Computed values

Ni2Y in P6/mmm, (10-12) slab | r²SCAN | surface energy γ 1.68 J/m^2
K5PS in P6_3/mmc, (10-11) slab | r2SCAN+rVV10 (remark: perhaps lowered by a distortion) | surface energy γ 0.34 J/m^2
Al2C3N6 in C2/m, (110) slab | r²SCAN | surface energy γ 0.46 J/m^2
BiScO3 in R3c, (10-10) surface | r²SCAN | surface energy γ 1.02 J/m^2
Co5Th in P6/mmm, (20-21) slab | r²SCAN | surface energy γ 1.92 J/m^2
BeAgNaSiS4 in C222_1, (111) slab | r²SCAN (remark: may be polar) | surface energy γ 0.35 J/m^2
lead pyrotantalate in C2/c, (31-1) slab | r2SCAN+rVV10 | surface energy γ 0.87 J/m^2
ThSc8Ge2S8 in P2/m, (10-1) slab | r²SCAN | surface energy γ 0.83 J/m^2
Pt2NiSi3 in Pnma, (021) slab, no spin | r²SCAN | surface energy γ 1.41 J/m^2
Ga38As33 in P31m, (10-10) slab | r2SCAN+rVV10 | surface energy γ 0.74 J/m^2
NaBaHfSbO6 in P21/m, (001) surface | r²SCAN | surface energy γ 1.23 J/m^2
MgB4 in Pnma, (100) surface | r²SCAN | surface energy γ 1.90 J/m^2
AlNiBO4 in Pnma, (112) slab | r2SCAN+U | surface energy γ 1.59 J/m^2
Cd15PdGe8Si8P32 in I-4, (110) slab | r²SCAN | surface energy γ 0.76 J/m^2
Re2MgN4 in Pbcn, (310) slab | r²SCAN | surface energy γ 2.06 J/m^2
Ga4Al5Sb9 in I-4m2, (100) surface | r2SCAN+rVV10 | surface energy γ 0.74 J/m^2
Ga2Mn in P-1, (210) slab | r²SCAN | surface energy γ 0.94 J/m^2
Mg3Sc in I-43m, (111) slab | r²SCAN | surface energy γ 0.85 J/m^2
Ni13Pd3B in R-3m, (0001) surface | r²SCAN | surface energy γ 1.96 J/m^2
CuK4Rb13C18O18N18 in C2, (001) slab | r²SCAN | surface energy γ 0.26 J/m^2
Hf2CuN3 in R-3m, (10-17) slab | r²SCAN | surface energy γ 1.62 J/m^2
W3ScN6 in P6_3/mcm, (11-24) slab | r²SCAN | surface energy γ 1.31 J/m^2
AlBaLiAs2 in Fddd, (001) slab | r²SCAN (remark: may be polar) | surface energy γ 1.37 J/m^2
Pt2SrAs2 in I4/mmm, (101) slab | r²SCAN | surface energy γ 0.41 J/m^2
Re3WZr2 in R-3, (01-12) slab | r²SCAN | surface energy γ 3.04 J/m^2
ZnIr2Zr in P4/mmm, (111) slab | r²SCAN | surface energy γ 1.93 J/m^2
Zr7N9 in C2/m, (001) surface | r²SCAN | surface energy γ 1.63 J/m^2
carbon subsulfide in Cmce, (021) slab | r2SCAN+rVV10 | surface energy γ 0.14 J/m^2
GaInN2 in P-4m2, (001) slab | r²SCAN | surface energy γ 2.94 J/m^2
Cd8Cu16GeSi8Te7S24 in Cm, (001) slab | r²SCAN | surface energy γ 0.43 J/m^2
CuRh3 in I4/mmm, (110) slab | r²SCAN | surface energy γ 2.36 J/m^2
GeP2N4 in Pna21, (110) surface | r2SCAN+rVV10 | surface energy γ 1.18 J/m^2